DFT results

At the r²SCAN level, a Th5InAs4(010) slab (Cmcm) shows a r2SCAN molecular adsorption energy of H2 of -0.16 eV.
At the r²SCAN level, an ordered Ni2Sn0.5Ge0.5(100) slab (P21/m) (ISPIN = 1) shows a surface energy per unit area of 1.14 J/m2.
At the HSE level, Mg2Al2GeTe3 (P21) shows a calculated lowest direct bandgap of 1.93 eV and a signed distance to the hull of all other phases (positive above) of 71 meV/atom.
At the r²SCAN+rVV10, against HSE06's band edges level, antisite Be on the Al sublattice in BeAl6As4Se4 (F-43m) shows a donor energy level below the bottom of the conduction band of 2.17 eV, an acceptor level above the VBM of 0.26 eV and a trap depth of the deepest defect level, relative to the nearest band edge of 0.26 eV.
According to r²SCAN, VAl4 (C2/m) (remark: the magnetic order is undecided) has a net magnetization of 0.00 μ_B/atom.
According to r²SCAN, La3MnSi5 (Fdd2) has a mass density of 5.16 g/cm^3, a signed distance to the hull of all other phases (positive above) of 27 meV/atom, an E_coh per atom of 4.96 eV atom⁻¹ and a density of states at the Fermi level of 0.39 per eV per atom.
At the r²SCAN+rVV10 level, ordered RbNa0.25Li0.75O (Cm) shows a G of 17 GPa and a Young's modulus of elasticity of 44 GPa.
According to r²SCAN, Mn3Co4Al (I4/mmm) has a net magnetization of 1.50 μ_B/atom.
At the r²SCAN level, Ca2YTh3Sb6 (P-31m) shows a mean E_vac for a set of vacancies of 2.37 eV.
At the r²SCAN level, lithium tellurate (P4122) shows a heat of formation of -1.68 eV atom⁻¹.
At the r²SCAN level, dicopper telluride (P-3m1) shows a volume of 19.6 Å3/atom.
At the GGA-PBEsol level, VRe4B3 (I4/mcm) shows a K_0 of 371 GPa.
According to r²SCAN, Y3Pt2Ga9 (Immm) has a mass density of 8.33 g/cm^3, a signed distance to the hull of all other phases (positive above) of 11 meV/atom, an E_coh per atom of 4.28 eV atom⁻¹ and a density of states at the Fermi level of 0.28 per eV per atom.
According to r²SCAN, Ta12Nb3Hg3N7 (P-31m) has a G of 112 GPa and a Young's modulus of elasticity of 291 GPa.
According to r²SCAN, GaSn3I5Cl4 (P-3) has a high-frequency dielectric constant ε_∞ (r2SCAN) of 4.99.
According to HSE, Ra3SnSi3Se (Cm) has a calculated E_g of 0.99 eV.